Computed values

With HSE06, we obtain for a neutral iridium vacancy (site 2 of 3) in La$_2$VIr$_4$Si$_3$ (P$\bar{4}$m2) (30-atom supercell) a density of states within about 0.4 eV of the Fermi level of 0.424 states/eV per atom, a spin polarisation near the Fermi level of -5.86 %, a net spin moment of the cell of 4.762 μB and a largest spin moment on one atom of 1.482 μB.

With rev-vdW-DF2, we obtain for the (110) facet of NaAlSe$_2$ (I$\bar{4}$2d) (9.4 Å thin film) an electron affinity of 3.2 eV.

Calculations on MnPd$_6$Bi (P4/mmm) with r2SCAN yield a density of states within about 0.4 eV of the Fermi level of 0.609 states/eV per atom, a spin polarisation near the Fermi level of -3.52 % and a largest spin moment on one atom of 4.214 μB.

Calculations on the (010) facet of Ga$_3$Al$_2$P$_2$Sb$_3$ (Cm) (6.2 Å thin film) with HSE06 yield an ionization energy of 5.4 eV.